| compound | symmetry | case | method | remark | result |
|---|---|---|---|---|---|
| gas-phase ligand exchange TaH3Cp2 + SiH3N(CH3)2 → TaH2(N(CH3)2)Cp2 + SiH4 | - | - | PW6B95-D3(BJ)//ωB97X-D3(BJ) | not checked against measurements | ΔH of reaction at 298 K 57.9 kJ mol⁻¹ |
| 4H-SiC | P6₃mc | Si self-interstitial (Siᵢ), 4H polytype, charge +1, spin 1/2, about C1 symmetry, nucleus: C with 5 Si at 1.86 to 2.04 Å, 2.0 Å from the atom with the most spin | HSE | this charge is never the stable one; probably depends on the cell's size; sensitive to the k-mesh | spin-up minus spin-down electron count in the atom's Voronoi cell 0.026 electrons; net s-electron spin within the atom's projector augmented-wave sphere 0.009 electrons |
| hydroxylated bixbyite In₂O₃(111) surface with 3.4 bridging OH groups per nm² | - | O atom (in C2H5O; bonded to C, and to 2 In of the surface) of the adsorbed product of the step OH* + EtOH → OEt* + H2O, coverage 0.56 per nm² | PBEsol ΔSCF on r²SCAN+rVV10 geometries | not checked against measurements; the product may have lower forms | O 1s XPS binding-energy shift relative to O bonded to H and C in gaseous ethanol -3.74 eV |
| H in place of one Pd atom 1.9 Å below the Pd(100) surface | - | H sits at the side of the vacancy, whose formation is included | r²SCAN+rVV10 on rescaled rev-vdW-DF2 geometries | the same calculation in rev-vdW-DF2 missed its lab check on pure metals | E_f(H_Pd) with μ_H = ½ E(H₂, g) and μ_Pd from bulk Pd 0.50 eV; seg. energy (ref. like site at depth 3.9 Å, negative favors this site) -0.38 eV |
| amorphous In-Ga-Zn oxide (In:Ga:Zn = 4:1:1) | - | Zn atom (neighbours O at 1.97, 2.09, 2.12 and 2.21 Å; H at 1.64 Å; nearest metal In at 2.79 Å; 1.64 Å from the defect) at interstitial H (charge -1; as H on metal; nearest metals Zn at 1.6 Å, In at 1.9 Å, Ga at 2.8 Å, In at 2.9 Å and Ga at 3.0 Å) | LAK on r²SCAN geometries | such values missed their lab check; a learned potential made the glass; usually not the lowest form at this charge; includes a lasting rearrangement of the glass | ⁶⁷Zn quadrupole coupling constant (C_Q) 30.1 MHz; EFG asymmetry parameter η 0.84 |
| clean Si0.5Ge0.5(001)-2×1, strained to the lattice of Si (−2.0%) | - | reaction AsH3(g) → AsH2* + H* (dissociative adsorption; AsH2 goes to the Si atom and H to the Ge atom) at the two atoms of one dimer (bare Si and bare Ge), 2.36 nm² cell | transition-state theory on rev-vdW-DF2//r²SCAN+rVV10 | r2SCAN+rVV10 missed its lab check on barriers; one random arrangement of the alloy | log10 k (s⁻¹) for barrier crossing from the adsorbed state, 800 °C 9.5; log10 k (s⁻¹) for barrier crossing from the adsorbed state, 1000 °C 10.0 |
| tetragonal Al₃Ru₂ | I4/mmm | Pt diffusion by exchange with a vacancy, starting from Pt on Al's site and a vacancy of Al, whose lowest pair has Pt moved to Ru's site, rich limits set by the pure elements or spontaneous vacancies, ignoring other compounds | PBEsol on r²SCAN geometries | the same calculation in r2SCAN missed its lab check; an upper bound; diffusion in real samples may be far faster | Q with thermal equilibrium vacancies (Ru-rich limit) 2.74 eV; Q with thermal equilibrium vacancies (Al-rich limit) 3.86 eV |
| amorphous mixed oxide of indium, gallium and zinc in the atomic proportions 1:3:2 | - | Ga atom (bonded to 5 O; 3.72 Å from the defect) at an O vacancy (charge 0; the missing O was bonded to 2 Ga and 2 Zn; nearest metals Zn at 1.5 Å, Ga at 1.5 Å, Zn at 2.3 Å, Ga at 2.3 Å and Ga at 3.5 Å) | r²SCAN | such values missed their lab check; a learned potential made the glass | ⁷¹Ga NMR quadrupolar coupling parameter C_Q -16.5 MHz; EFG asymmetry parameter η 0.18 |
| ferroelectric orthorhombic HfO₂ | - | pair made of O-site F and Hf-site La (FO–LaHf), charge -1, spin 1/2, on the O site with 3 Hf at a mean 2.10 Å, about C1 symmetry, nucleus: Hf with 6 O at 2.07 to 2.40 Å and 1 F at 2.15 Å, with the most spin | DD-PBE0 on HSE06 geometries | hardly checked against measurements for such a metal; this charge is never the stable one; the electron may be partly the host's own; the orbital term is left out, and may be large; the isotropic part lacks core polarization | Hf-177 isotropic HFCC 8.76 MHz; ¹⁷⁷Hf anisotropic hyperfine parameter b (A∥ = a + 2b) 7.77 MHz |
| TiSi2 | Cmcm | Mg migration by the vacancy mechanism, on Si's site, paired with a vacancy of Si, axes a < c < b, rich limits set by the pure elements or spontaneous vacancies, ignoring other compounds | r²SCAN | this method missed its lab check; diffusion in real samples may be far faster | Q with thermal equilibrium vacancies (Ti-rich limit) 0.80 eV; Q with thermal equilibrium vacancies (Si-rich limit) 1.50 eV |
| amorphous Si₃N₄ bearing 4.3 NH₂ groups and 4.3 NH groups per square nanometer | - | N atom (bonded to 2 C and Zr; one of 2 alike) of intact adsorbed ZrCp(NMe2)3, coverage 0.86 per nm² | PBEsol ΔSCF on r²SCAN+rVV10 geometries | not checked against measurements; one small patch, and a learned potential made the glass; the surface is metastable, as it has a lower form; partly dissociated, with a bond stretched by over 18%; a bond of the surface opens | ΔBE N 1s vs. isolated ZrCp(NMe2)3 molecule (N bonded to 2 C and Zr, 3-atom average) -0.50 eV |
| a bilayer of SnSSe (S-Sn-Se from the bottom) on ZrSe2 in AbC BaC stacking | - | sites lettered from the bottom, anions in capitals, strained to a common lattice | rev-vdW-DF2 | not checked against measurements; sensitive to the choice of valence shells | E − E(AbC AcB) 11.27 meV per unit cell; interlayer gap Δz between the interfacial atomic planes 3.007 Å |
| Al(CH3)3 adsorbed on Al-terminated Al3Ti(110) precovered with 17.1 Al per nm² | - | 1.4 nm² cell | r²SCAN+rVV10//rev-vdW-DF2 | the same calculation in rev-vdW-DF2 missed its lab check on clean surfaces; an adsorbed state may be short-lived | shift in adsorption energy vs. the clean surface (positive if weaker) 0.43 eV |
| Ge(110) with one H bonded to every outermost Ge atom | - | etch step (*Ge)(*GeH)2GeCl + Cl(g) → (*GeH)2GeCl2 + *Ge• (Cl• breaking the Ge-Ge back bond), 1.36 nm² cell | HSE06-D3(BJ)//r²SCAN+rVV10 | not checked against measurements; without the halogen atom's spin-orbit coupling | reaction energy referenced to the separated reactants -1.57 eV |
| acid–base equilibrium [Cr(C₂H₄NO₂)(H₂O)₄]²⁺ ⇌ H⁺ + [Cr(C₂H₄NO₂)(OH)(H₂O)₃]⁺ in aqueous medium | - | ligand, in any protonation state: glycinate | r²SCAN-D4/SMD//B3LYP-D4 with no outer waters and a literature proton hydration energy | the same calculation in ωB97M-V/SMD missed its lab check; the method's mean absolute error on like measurements is 4.0 log units | pKa (25 °C) 0.7 |
| second transition state in the aqueous oxidation of the Si-C bond of Si(OH)F2-CH2SiH3 (a cluster model of SiC or SiCO) by H2O2 with F⁻ | - | 3 further explicit waters, etchant at 1 mol/L, its parts already together, multistep oxidation; at this point: Si-O forms and 3 H transfers | ωB97M-V/SMD//B3LYP-D4 | - | Si–C(leaving group) Wiberg bond index 0.67; central Si atomic charge (IAO) 1.83 e; leaving-carbon IAO charge -1.10 e; Si-O Wiberg bond order (forming bond) 0.45 |